Calculated properties

[PET-OMat-S (machine-learned potential)] Ta₁₆AgAu (C2/m, monoclinic): cell volume per atom = 18.2 Å³/atom
[DFT-PBEsol] Ag₂InSbSe₄ (Aem2, orthorhombic): cell volume per atom = 27.5 Å³/atom